At the DD-RSH-CAM with spin-orbit coupling level, cubic Rb$_3$NbTeS$_3$ (F-43m, cubic) shows a computed band-gap energy of 3.28 eV.
At the DFT-r2SCAN level, cubic LuSc$_2$WRu$_4$ (Fd-3m, cubic) shows a mean atomic volume of 16.3 Å3/atom.
According to DFT-r2SCAN, Nb24C19O (P2) (no spin) has a formation energy from the elements of -0.74 eV per atom.
According to DFT-r2SCAN, cubic La$_2$MgGeO$_6$ (Fm-3m, cubic) has a net spin moment of 0.00 μB per atom.
At the r²SCAN+rVV10 level, the (0001) surface of trigonal Ga$_2$GeTe$_2$ (P-3m1, trigonal) shows a surface energy σ of 0.13 J/m².
At the DFT-r2SCAN level, interstitial H in SrNdScGeO6 (Pc) (remark: 4f moments left out) shows an E$_{bind}$ (single H interstitial) of -2.90 eV, an effective volume of one added hydrogen atom of 3.9 Å³ and a ΔM$_{tot}$ of the cell on adding one H atom of 1 μ_B.
At the DFT-r2SCAN level, the (001) surface of tetragonal BaZrRuGeO (P4/nmm, tetragonal) shows a surface energy σ of 0.08 J/m².
At the DFT-r2SCAN level, monoclinic Li$_4$Sr$_2$CaSi$_2$N$_6$ (C2/m, monoclinic) shows a net spin moment of 0.00 μB per atom.
At the DFT-r2SCAN level, cubic Ni$_6$IrIn (Fm-3m, cubic) shows a bulk modulus K of 207 GPa.
According to r²SCANh, tetragonal Na$_2$Zn$_7$Sn$_2$As$_8$ (P-4m2, tetragonal) has a formation energy from the elements of -0.35 eV per atom.
At the r²SCANh level, CuInZr2S6 (P-1) shows a computed band-gap energy of 1.51 eV.
At the DFT-HSE06 level, monoclinic BiTeSe (C2/m, monoclinic) shows a computed band-gap energy of 0.68 eV.